r2SCAN meta-GGA predicts that Ti8N5 [No. 115] has a formation energy of -1.6 eV per atom.

r2SCAN meta-GGA predicts that MgNi2O3 [P-3m1] has a volume of 9 Å³ per atom.